Computed values

RPBE gives a single Mo adatom on one layer of pseudomorphic Rh on Cu(111) (remark: the same calculation in r2SCAN+rVV10 missed its lab check on metal adatoms; the added element's arrangement is assumed) an E$_{ad}$, free-atom reference (negative for exothermic adsorption) of -4.192 eV.
r2SCAN+rVV10 predicts that a single Ru adatom on Au_1ML/Ru(0001) (pseudomorphic) (remark: this method missed its lab check on metal adatoms; the added element's arrangement is assumed) has an E$_{ad}$, free-atom reference (negative for exothermic adsorption) of -2.820 eV.
r2SCAN+rVV10 gives one adsorbed Pd atom on an Mo(110) substrate (remark: this method missed its lab check on metal adatoms) an E$_{ad}$, free-atom reference (negative for exothermic adsorption) of -4.820 eV.